Calculated properties

PtP2 in C2/c, on the lattice of NiP2 / MACE-MPA-0 (machine-learned potential) / lowest zone-center optical phonon frequency (negative if imaginary) 94.19 cm⁻¹
W<sub>2</sub>NbTaS<sub>8</sub> in #187 / GFN1-xTB (tight binding) / K<sub>0</sub> 59 GPa
In<sub>2</sub>CuSbS<sub>2</sub> in #119 / LAK (remark: doubtful: it includes the strain energy of another functional's geometry) / formation energy per atom -0.49 eV atom⁻¹
GeSi<sub>5</sub>N<sub>8</sub> in #6, biaxial ε<sub>∥</sub> = +0.75%, (001) plane / DFT (PBEsol) / unit-cell parameter a 7.736 Å / b-axis lattice constant 2.961 Å / c-axis length 7.683 Å / ρ 3.547 g/cm3 / average distance from each atom to its closest neighbor 1.745 Å / shortest N–neighbor distance in the first coordination shell 1.721 Å
Co<sub>9</sub>WTaTi in #156 / r2SCAN meta-GGA / formation energy per atom -0.03 eV atom⁻¹
InLiOTe in #25 / DFT (PBEsol) / K<sub>0</sub> 36 GPa
Ga<sub>4</sub>CaO<sub>7</sub> in #15, biaxial ε<sub>∥</sub> = -1%, (001) plane / PBE+D3 / calculated energy band gap 2.55 eV
ilmenite-type SnZnO<sub>3</sub>, biaxial ε<sub>∥</sub> = +1%, (0001) plane / DFT (PBEsol) / lowest zone-center optical phonon frequency (negative if imaginary) 110.4 cm⁻¹
anatase TiO<sub>2</sub> in #141 / r2SCAN+rVV10 / hole conductivity effective mass (directional harmonic mean) 1.432 m0; vs observed: hole mass 0.8 m_e (anatase)
YTiZr2 in P3m1, -1.5% biaxial strain in the (0001) plane, other dimensions held / PET-OMAD-S (machine-learned potential) / strain energy 5.720 meV per atom / ⟨σ<sub>∥</sub>⟩ (tension positive) -2.782 GPa
RuRe in #156, biaxial ε<sub>∥</sub> = -1.5%, (0001) plane / PET-OMat-S (machine-learned potential) / cell volume per atom 14.1 A^3/atom
KCs<sub>4</sub>F<sub>5</sub> in #12 / DFT (PBE) / ρ 4.115 g/cm3 / average distance from each atom to its closest neighbor 2.903 Å / unit-cell parameter a 14.06 Å / b-axis lattice constant 4.222 Å / c-axis length 10.41 Å / lattice angle β of the conventional cell 119.6 deg